Calculated properties

Calculations on an O atom (bonded to 3 Ga at 1.84 to 1.95 Å) in amorphous Ga2O3 (defect-free, quenched sample 6) with r²SCAN with semicore states (remark: such values missed their lab check; a learned potential made the glass) yield a C_Q(¹⁷O) of 4.92 MHz.

With DD-r²SCAN, we obtain for Hf on Si's site next to a vacancy of N in β-Si3N4 in P63/m (on the N site with 3 Si neighbours at a mean 1.74 Å, net spin 0 μB at charge -1 and 1 μB at charge -2, in a metastable form at charge -1) a configuration coordinate displacement ΔQ for the -1/-2 transition of 1.53 amu^½ Å and a maximum atomic displacement between charge states -1 and -2 of 0.08 Å.

Calculations on a palladium dopant on a hafnium site in monoclinic hafnium oxide in P21/c, #14 (charge -1, spin 1/2, about C1 symmetry, nucleus: O with 2 Hf at 1.99 to 2.06 Å and 1 Pd at 2.22 Å, 2.22 Å from the atom with the most spin) with HSE06 yield a ¹⁷O HFC principal value Aii (lowest in magnitude) of -72.2 MHz, a ¹⁷O HFC principal value Aii (second largest in magnitude) of -73.0 MHz, a ¹⁷O A-tensor eigenvalue of largest magnitude of -135 MHz and a core-polarization contribution to the ¹⁷O isotropic hyperfine coupling constant of 16.6 MHz.

Calculations on the originally adsorbate-free (001) facet of anatase TiO2 after an uptake of 7.0 HCl per nm² (cell area 1.28 nm²) with r²SCAN+rVV10 (remark: a rebuilt layer, which a real surface needn't reach; from a provisional projection; the starting surface has a lower form) yield a mean ICOHP for H-O pairs where the added H binds to 1 O of -8.91 eV and a mean BO(H–O) by ICOBI, added H bonded to 1 O of 0.72.

With r²SCAN, we obtain for Bi substituting for C at an intrinsic stacking fault (ISF) on (111) in carbon (C) in Fd-3m, #227 (defect charge 0, associated charge carrier included, high-doping limit) a Bader charge of Bi at the site nearest the fault plane of 1.54 e, a nearest-neighbor distance of Bi on the site nearest the fault plane of 1.98 Å, a QTAIM charge of Bi at a site remote from the fault of 1.53 e, a Bi nearest-neighbour distance far from the fault plane of 1.96 Å and a relaxation volume at a bulk-like site far from the fault plane of 20.7 Å³.

Calculations on interstitial N in HfZrO4 in Pc (net spin 0 μB at charge +1 and 1 μB at charge 0) with DD-r²SCAN yield an E(0/+) - E_VBM of 2.41 eV and an E_CBM - E(0/+) of 3.92 eV.

Calculations on rhodium 4-mer on clean hexagonal La2O3(0001) (before reaction with the surface) with HSE06+D3(BJ)//r²SCAN+rVV10 (remark: the same calculation in r2SCAN+rVV10 missed its lab check; the program warned about an electronic state) yield an energy of the heaped or upright form relative to the flat-lying form of -0.03 eV.

Calculations on planar-constrained hexagonal h-AlN with 4.17% of the cations replaced by Sr and 4.17% by Si (zero stress, one Al44Sr2Si2N48 special quasirandom structure (SQS)) with HSE06 on r²SCAN+rVV10 geometries (remark: not checked against measurements) yield a ΔEv relative to wurtzite (anion alignment) of 0.59 eV and a conduction band edge position relative to the wurtzite conduction band edge, aligned at the anions of 0.09 eV.

Calculations on an iron interstitial in molybdenum phosphide (MoP) in P-6m2, #187 with RPBE on r²SCAN geometries yield an atomic magnetic moment of iron of 0.42 μB.

Calculations on a shorted capacitor of wurtzite Al0.67Sc0.33N (0001) on Pt(111) and under Hf-ended HfN(111) (8 cation planes thick, ordered alloy with zigzag chains of the rarer cation, fcc Pt and rock-salt HfN strained to fit the film, abrupt single-domain model, at the bottom electrode) with RPBE on r²SCAN+rVV10 geometries (remark: the same calculation in r2SCAN+rVV10 missed its lab check; a band edge may be pinned at the Fermi level; includes any change in the interface's bonding) yield an electron barrier with polarization pointing away from the electrode minus that with it pointing toward the electrode of -0.58 eV.

With r²SCAN + Landauer transport, we obtain for the Σ7 (41-50)[0001] symmetric tilt grain boundary in hcp Zr (remark: this method missed its lab check; may include another fault beside the boundary; a lower structure may exist; may depend on the cell's size; the boundary changed form in its last relaxation) a specific resistance of 2.65 fΩ m², a mean electron reflection probability of 55.9 % and a Landauer conductance per unit area of 0.2113 ×10¹⁵ S/m².

Calculations on thermal ALD of Ru on Ru(10-11) using Ru(dmpd)2 followed by O3 and then H2 (doses: 10 Pa for 2 s then 100 Pa for 10 s then 100 Pa for 10 s, with 5 s purges, dmpd: 2,4-dimethylpentadienyl) with a mean-field microkinetic model on rev-vdW-DF2 (worse than guessing on published processes) (remark: this model missed its lab check; the model has no sink for the precursor's carbon, so any that stays limits growth; no sign that the precursor is stable; saturation is unsure, as dense layers rebuild the surface; the precursor may go on decomposing, so the real window may end far lower; the film may be impure) yield a T_max of the ALD window (temperature scan from 50 to 400 °C) of 400 °C.

With r²SCAN, we obtain for an O atom (bonded to 2 In and 2 Zn; 3.45 Å from the defect) at interstitial H (charge -1; as a hydroxyl; nearest metals Zn at 2.6 Å, Zn at 2.6 Å, In at 2.6 Å, In at 2.8 Å and In at 2.8 Å) in amorphous 2:1:3 indium-gallium-zinc oxide (remark: such values missed their lab check; a learned potential made the glass; it may ionize in a larger cell; metals trap two of the electrons, and in HSE06 such forms are almost never as stable as charge +1; includes a lasting rearrangement of the glass; the sign means little, as η is near 1) a C_Q(¹⁷O) of 1.69 MHz and a quadrupolar asymmetry parameter ηQ of 0.90.

Calculations on the reaction Cu(hfac)(cod)* → Cu(cod)* + hfac* on Al-terminated θ-CuAl2(001) precovered with 1.6 CH3CH(CH2)CH3 per nm² (1.83 nm² cell, cod: 1,5-cyclooctadiene, hfac: hexafluoroacetylacetonate) with optB88-vdW//rev-vdW-DF2 (remark: the same calculation in rev-vdW-DF2 missed its lab check on clean surfaces' barriers; the surface itself rearranges; an adsorbed state may be short-lived; it may split as it lands; the layer has a lower arrangement that the search missed; the layer rearranges into a lower form than its reference; no saddle was found on the path) yield a proposed-path barrier height above the adsorbed initial state of 0.00 eV.

Calculations on the cyclo-CH2CH2CH2CH2CH2CH2CHCH adsorption structure on Rh(100) with rev-vdW-DF2 (remark: this method missed its lab check on binding energies) yield a ΔG_ads (harmonic approximation, 200 °C, 10 Pa) of -0.56 eV, a ΔG_ads (harmonic approximation, 300 °C, 10 Pa) of -0.28 eV and a ΔG_ads (harmonic approximation, 400 °C, 10 Pa) of 0.00 eV.

Calculations on a palladium dopant on a zirconium site in monoclinic zirconia (charge +1, spin 1/2, about C1 symmetry, nucleus: O with 3 Zr at 2.05 to 2.21 Å, 2.76 Å from the atom with the most spin) with r²SCAN on HSE06 geometries (remark: a lower, rearranged state exists; in a test radical the isotropic part was over 25% off the all-electron value) yield a ¹⁷O isotropic hyperfine coupling constant of -11.6 MHz and a ¹⁷O anisotropic HFCC A_aniso (A∥ = A_iso + 2A_aniso) of -10.6 MHz.

Calculations on a Zr atom (bonded to 6 O at 2.10 to 2.30 Å and 1 Cl at 2.42 Å; bonded to the added Cl; 1.7 Å into the orthorhombic Hf0.5Zr0.5O2 from the interface) at an O vacancy with added Cl (charge 0; spin moment 1 μB; 0.6 Å into the orthorhombic Hf0.5Zr0.5O2 from the interface) in a stack of orthorhombic Hf0.5Zr0.5O2(100) on amorphous SiO2 with r²SCAN ΔSCF on HSE06 geometries (remark: atoms' shifts narrowly missed their lab check; one small model of the interface; the alloy is an ordered stand-in; the mean of any spin-split line) yield a Zr 3d BE shift vs. the same atom without the defect of -1.43 eV.

With HSE06 on r²SCAN geometries, we obtain for an O atom (bonded to 2 In and 2 Zn; to 2 In and 1 Zn without the defect; 2.75 Å from the defect) at an O vacancy holding two H (charge 0; as two H on metals; the missing O was bonded to 1 In, 1 Ga and 2 Zn; nearest metals In at 2.1 Å, Zn at 2.1 Å, Zn at 2.1 Å, Ga at 2.5 Å and Zn at 3.4 Å) in amorphous 1:1:2 indium-gallium-zinc oxide (remark: such values missed their lab check; a learned potential made the glass) a C_Q(¹⁷O) of 3.71 MHz.

With r²SCAN on HSE06 geometries, we obtain for As on Si's site next to Ga on Si's site in α-quartz SiO2 in P3221 (charge -1, spin 1/2, about C1 symmetry) (remark: this charge is never the stable one) an integrated spin density summed over all As sites of 0.37 electrons, an integrated spin density summed over all Ga sites of 0.01 electrons, an integrated spin density summed over all O sites of 0.61 electrons and an integrated spin density summed over all Si sites of 0.01 electrons.

With PBEsol + a Boltzmann size-effect model, we obtain for C14 YOs2 in P63/mmc ((11-20) top surface, current in that plane and perpendicular to [0001], single crystal with fully diffuse surfaces) (remark: not checked against measurements; its bulk resistivity comes from a calculation that missed its lab check; the phonons aren't converged; the lattice has imaginary phonons at 295 K in one or more functionals; the mean free path is too short for Boltzmann transport to be reliable) an electrical resistivity at T = 295 K for a square cross-section interconnect line with 5 nm width of 110 uOhm cm, an electrical resistivity at T = 295 K for a square cross-section interconnect line with 10 nm width of 97.5 uOhm cm and an electrical resistivity at T = 295 K for a square cross-section interconnect line with 20 nm width of 91.8 uOhm cm.

Calculations on vacancy-assisted chromium migration in hafnium nitride (HfN) in Fm-3m, #225 (on the Hf sublattice, in a pair with one Hf vacancy) with r²SCAN yield a QTAIM (Bader) net atomic charge of Cr at the saddle point of 0.98 e, a m_Cr at the TS of 2.74 μB, a relaxation volume ΔV_rel at the transition state of 1.9 Å³ and a shortest Cr-N interatomic distance at the saddle point of 2.03 Å.

With r²SCAN+rVV10, we obtain for a parallel bilayer of Bi2Se3 in AbCaB CaBcA stacking (registry given bottom first, anions in caps) a d_int (distance between the layers' facing atomic planes) of 2.822 Å, an ω_shear (rigid layers) of 12.5 cm^-1 and a rigid-layer breathing mode frequency of 18.0 cm^-1.

Calculations on the (3 1 0)-plane anti-phase boundary produced by a 1/2[1 -1 1] translation in OsAl (structure type CsCl) with r²SCAN yield a distance from the center of the largest interstitial hole to the nearest nucleus of 1.77 Å.

With HSE06 on r²SCAN+rVV10 geometries, we obtain for GaN (wurtzite), Ca content 33.3% and Nb content 16.7% of cation sites (zero stress, single Ga24Ca16Nb8N48 SQS, homogeneous polarization switching via the nonpolar h-BN-like phase) a computed bandgap energy (at the transition state) of 2.1 eV.

Calculations on a Ga atom (bonded to 4 O; 3.67 Å from the defect) at interstitial H (charge +1; as a hydroxyl; nearest metals Zn at 2.4 Å, Ga at 2.5 Å, Ga at 2.8 Å, Ga at 2.8 Å and Ga at 2.9 Å) in a-Ga-Zn-O (cation ratio Ga:Zn = 2:1) with r²SCAN (remark: such values missed their lab check; a learned potential made the glass; includes a lasting rearrangement of the glass) yield a C_Q (e²qQ/h) of ⁷¹Ga of -11.7 MHz and a quadrupolar asymmetry parameter ηQ of 0.59.

With optB88-vdW//rev-vdW-DF2, we obtain for the reaction RhCl(CO)2* → RhCl(CO)* + CO* on Si-terminated MnP-type RhSi(011) (axes b < a < c) precovered with 20.2 Rh per nm² (A = 1.58 nm²) (remark: the same calculation in rev-vdW-DF2 missed its lab check on clean surfaces' barriers; the surface itself rearranges; the clean surface's value is doubtful) a ΔΔE_TS (covered − clean, each vs. gas phase) of -1.66 eV.

With ωB97X-D3(BJ), we obtain for an intermediate of the gas-phase ligand exchange Ta((CH3)3CN)(N(CH3)2)3 + SiH2Cl2 → TaH((CH3)3CN)(N(CH3)2)2 + SiHCl2N(CH3)2 (off-pathway species, S = 0, with both reactant-side and product-side bonds) a ΔS(298 K, 1 bar) relative to separated reactants of -207.2 J/(mol K), a length of the additional Ta-Si bond between the two reactants of 2.91 Å, a bond order (Mayer) of the additional Ta···Si bonding interaction between the reactants of 0.21, a length of the additional Ta-Cl bond between the two reactants of 2.98 Å, a bond order (Mayer) of the additional Ta···Cl bonding interaction between the reactants of 0.23 and a q_Hirshfeld (first reactant fragment) of 0.11 e.

Calculations on a palladium interstitial in titanium carbide (TiC) in Fm-3m, #225 with optB86b-vdW on r²SCAN geometries (remark: not checked against measurements; it pushes an atom of C off its site) yield a solution energy of Pd relative to bulk Pd of 6.51 eV.

With transition-state theory on RPBE//r²SCAN+rVV10, we obtain for the reaction SiH2Cl* → SiH2* + Cl* (decomposition of an adsorbed fragment; the group's Cl moves to a surface Si atom that is three or more bonds from its site, and its Si atom bonds to a surface Si atom that is two bonds from its site) at the two atoms of one dimer (Si-SiH2Cl and Si-Cl) on otherwise clean 2×1-reconstructed Si(001) with one Ge atom at the closest like top site that shares no bond with the site (surface supercell of 2.36 nm²) (remark: r2SCAN+rVV10 missed its lab check on barriers; a state with two lone dangling bonds may have a lower, spin-polarized form; the reference surface relaxed to a lower form) a decadic logarithm of the kinetic constant for passing over the barrier, k in s⁻¹, at 400 °C of 6.9, a decadic logarithm of the kinetic constant for passing over the barrier, k in s⁻¹, at 600 °C of 8.0, a decadic logarithm of the kinetic constant for passing over the barrier, k in s⁻¹, at 800 °C of 8.8 and a decadic logarithm of the kinetic constant for passing over the barrier, k in s⁻¹, at 1000 °C of 9.3.

Calculations on a Ga atom (bonded to 4 O; 3.39 Å from the defect) at an O vacancy holding two H (charge +2; as one H on metal and a hydroxyl; the missing O was bonded to 2 Ga and 1 Zn; nearest metals Ga at 1.8 Å, Zn at 2.2 Å, Ga at 2.9 Å, Zn at 3.1 Å and Ga at 3.2 Å) in a-Ga-Zn-O (cation ratio Ga:Zn = 1:1) with LAK on r²SCAN geometries (remark: such values missed their lab check; a learned potential made the glass) yield a C_Q (e²qQ/h) of ⁷¹Ga of -19.1 MHz.

Calculations on an adsorbed Zn monomer on TiN(111) precovered with one monolayer of O in the positions of the next N atoms (before reaction with the surface) with PBEsol (remark: the same calculation in r2SCAN+rVV10 missed its lab check; an idealized termination) yield an energy required to remove the adatom from the surface to vacuum as a free atom of 0.06 eV.

Calculations on near-interfacial oxygen vacancy in the HfO2/GaN(0001) system (4.7 Å into amorphous HfO2 from interface 2 (N face, (000-1), of GaN), site bonded to 3 Hf) with HSE06 (remark: one site in one model; this method missed its lab check) yield an isotropic Hf-177 hyperfine coupling constant of the atom with the largest spin density, charge state +1 of 112.8 MHz.